Computed values

## Ge(SiH3)(OH)2–SiH3 + H2O (aqueous Ge–Si cleavage assisted by HF, SiGe cluster model), with 3 extra water molecules treated explicitly, 1 mol L⁻¹ etchant, direct pathway involving no adduct
ωB97M-V/C-PCM//B3LYP-D4 results
remark: this method missed its lab check; ωB97M-V's barriers for Ge and SiGe are far above those from measured etch rates
Gibbs energy of activation at 25 °C taken as the largest increase from the reactants or any preceding minimum: 165.9 kJ/mol
log10 of the Eyring rate constant per bond (s⁻¹) at 25 °C and 1 M etchant: -16.3

## interstitial H in amorphous In-Ga-Zn-O with an In:Ga:Zn atomic ratio of 5:1:6, -1 charge state, H coordinated by three Zn (1.74, 1.74, 1.77 Å) and 2.51 Å from the closest O
r2SCAN results
remark: a learned potential made the glass; this method's wavenumbers just missed their lab check
highest harmonic wavenumber of H: 1329 cm^-1
Bader net charge on hydrogen: -0.44 e

## the transition state of the gas-phase reaction Hf(CH3O)3Cp + SiH3NHSiH3 → Hf(N(SiH3)2)(CH3O)3 + CpH, singlet path; second reactant: a molecular model of an imide bridge; surface modeled: silicon nitride
ωB97X-D3(BJ) results
imaginary frequency magnitude: 1227 cm^-1
Hf–Si bond length (additional bond between the reactants): 3.04 Å
Mayer bond order of the additional Hf–Si bond between the two reactants: 0.13
Hirshfeld fragment charge (first reactant): 0.06 e

## amorphous In-Ga-Zn oxide (In:Ga:Zn = 4:2:3), O atom (bonded to 3 In; to 4 In without the defect; 2.80 Å from the defect) at an O vacancy (charge +2; the missing O was bonded to 2 In, 1 Ga and 1 Zn; nearest metals Ga at 2.1 Å, In at 2.4 Å, In at 2.5 Å, Zn at 2.7 Å and In at 3.0 Å)
r2SCAN results
remark: not checked against measurements; a learned potential made the glass; without the cell's charged background, about 0.2 eV higher per unit of positive charge; with the core hole its sign may differ
initial-state ΔBE(O 1s) vs. the O mean in the defect-free film: 0.48 eV
O 1s binding energy shift without final-state effects, relative to the same atom in the absence of the defect: 0.23 eV

## amorphous phase of In-Ga-Zn-O with 3:1:2 cation stoichiometry, O atom (bonded to 1 In, 1 Ga and 2 Zn at 1.85 to 2.11 Å), melt-quench model no. 4, without defects
LAK on r²SCAN geometries results
remark: such values missed their lab check; a learned potential made the glass
¹⁷O quadrupolar coupling constant C_Q: 2.55 MHz

## gas-phase dissociative electron attachment e⁻ + WO2(OMe) → WO2 + OCH3⁻
ωB97M-V//ωB97X-D3(BJ) results
remark: not checked against measurements; spin-contaminated
thermochemical threshold at 0 K: 3.39 eV

## RuO4 adsorbed on Ru/Si-terminated CsCl-type RuSi(110)
optB88-vdW//rev-vdW-DF2 results
remark: the same calculation in rev-vdW-DF2 missed its lab check
E_ads (negative if bound): -5.25 eV
formation energy relative to Ru(s), H2O(g) and H2(g): 0.84 eV

## intermediate in the aqueous cleavage of the Si-O bond of Si(OH)2F-OSiH3 (a cluster model of SiO2) by water (helped by ethylenediamine), 3 further explicit waters, etchant at 1 mol/L, associative path; at this point: adduct
B3LYP-D4/C-PCM results
d(Si–O) for the bond to the leaving group: 1.780 Å

## (Li, Si)-codoped w-GaN with Li on 12.5% and Si on 25% of cation sites, zero external stress, random alloy modelled by one Ga30Si12Li6N48 SQS
r2SCAN results
remark: not checked against measurements
thickness-mode electromechanical coupling coefficient kt²: 1.4 %

## a-InZnO (In:Zn = 1:1), O atom (bonded to 1 In and 3 Zn; 3.35 Å from the defect) at interstitial H (charge +1; as a hydroxyl; nearest metals Zn at 2.3 Å, Zn at 2.5 Å, In at 2.7 Å, Zn at 2.7 Å and In at 2.9 Å)
r2SCAN results
remark: such values missed their lab check; a learned potential made the glass; includes a lasting rearrangement of the glass
¹⁷O quadrupolar coupling constant C_Q: -1.78 MHz
EFG tensor asymmetry: 0.78

## gaseous SbFCl⁺, singlet, cation of: chlorofluoroantimony
ωB97X-D3(BJ) results
d(Sb–F): 1.851 Å
d(Sb–Cl): 2.221 Å
θ_Cl-Sb-F: 97 deg

## wz-ZnO, (0001)-oriented film at +2% biaxial strain, lowest unconstrained polarization-switching path found for 48 formula units
r²SCAN+rVV10 results
cell volume per cation at the saddle point: 23.98 Å³
c/a ratio at the saddle point: 1.555
calculated E_gap (at the transition state): 1.24 eV